compound; space group; system; theory; remark; result
Sc2BaS3; #164; (11-20) facet, 3.8 Å film; r²SCAN; -; density of states N(E) averaged over approximately E_F ± 0.2 eV 0.540 states/eV per atom
NiCo3O8; #166; ultrathin sheet, 1 layer; r2SCAN+rVV10; -; "density of states N(E) averaged over approximately E_F ± 0.2 eV 0.571 states/eV per atom; electron spin polarization in an energy window around E_F -99.95 %; maximum local spin moment 0.753 Bohr magnetons"
Ti4Ta2C5; C2/m; (110) surface, 8.8 Å film; AM05; -; density of states N(E) averaged over approximately E_F ± 0.2 eV 0.508 states/eV per atom
V5Ti; #65; -; LDA; -; density of states N(E) averaged over approximately E_F ± 0.2 eV 1.732 states/eV per atom
TiRh3; Pm-3m; (111) surface, 11.0 Å film; HSEsol; -; density of states N(E) averaged over approximately E_F ± 0.2 eV 0.628 states/eV per atom
Sc2HfCu; P4/mmm; (110) surface, 4.4 Å film; LDA; -; density of states N(E) averaged over approximately E_F ± 0.2 eV 1.138 states/eV per atom
Au2Bi3; P63/mmc; (0001) surface, 13.3 Å film; GGA-PBEsol; doubtful; density of states N(E) averaged over approximately E_F ± 0.2 eV 0.709 states/eV per atom
NbY4N5; #79; -; HSE; -; density of states N(E) averaged over approximately E_F ± 0.2 eV 0.234 states/eV per atom
LaPdSn; P-62m; (10-10) surface, 6.6 Å film; HISS; doubtful; density of states N(E) averaged over approximately E_F ± 0.2 eV 0.551 states/eV per atom
Ni2Y2Te; #187; (11-20) facet, 6.0 Å film; GGA-PBEsol; -; density of states N(E) averaged over approximately E_F ± 0.2 eV 0.669 states/eV per atom
Hf2RuSi2; C2/m; (010) surface, 4.0 Å film; GGA-PBEsol; -; density of states N(E) averaged over approximately E_F ± 0.2 eV 0.812 states/eV per atom
HfTiN; C2/m; (001) surface, 14.5 Å film; GGA-PBEsol; -; density of states N(E) averaged over approximately E_F ± 0.2 eV 0.832 states/eV per atom
Pd2MoGe3; #26; (110) facet, 10.0 Å film; r2SCAN+SOC; -; density of states N(E) averaged over approximately E_F ± 0.2 eV 0.441 states/eV per atom
bcc vanadium; -; (11-20) facet, 10.7 Å film; TM; -; density of states N(E) averaged over approximately E_F ± 0.2 eV 1.618 states/eV per atom
InCoTiHf; #99; -; vdW-DF2; -; "density of states N(E) averaged over approximately E_F ± 0.2 eV 1.181 states/eV per atom; average Fermi velocity 2.009 10⁵ m/s; electron spin polarization in an energy window around E_F 4.94 %; maximum local spin moment 0.660 Bohr magnetons"
RhLaSiN; #129; (100) facet, 5.9 Å film; r²SCAN; -; density of states N(E) averaged over approximately E_F ± 0.2 eV 0.595 states/eV per atom